{"compound": "gaseous Pt(allyl)2", "system": "name: bis(allyl)platinum", "method": "r2SCAN-D4//ωB97X-D3(BJ)", "remark": "not checked against measurements", "vertical ionization energy [eV]": 7.68, "adiabatic ionization energy [eV]": 7.33}
{"compound": "freestanding (100)-oriented monoclinic HfO2 (P21/c) thin film with a thickness of 6 cation layers", "system": "each surface carrying 1 added NH3 per 27 Å²", "method": "r2SCAN+rVV10", "remark": "not checked against measurements", "mean bond length in cation layer 1 (counted from the surface, mean of both faces) [Å]": 2.104, "mean bond length in cation layer 2 (counted from the surface, mean of both faces) [Å]": 2.122, "mean bond length in cation layer 3 (counted from the surface, mean of both faces) [Å]": 2.125}
{"compound": "SiMe3Cl adsorbed on θ-TaN(0001), with a full layer of NH in the places of the next N", "system": "molecularly adsorbed at 1.12 per nm²", "method": "r2SCAN+rVV10", "remark": "an idealized termination", "net Bader charge on the adsorbate [e]": -0.01, "work function change on adsorption [eV]": -0.19}
{"compound": "Ni2B", "space_group": "I4/mcm", "method": "RPBE", "remark": "not checked against measurements", "Fermi surface area summed over both spins [Å⁻²]": 38.4, "mean Fermi velocity [×10⁵ m/s]": 3.73, "density of states at the Fermi level [states/(eV atom)]": 0.640}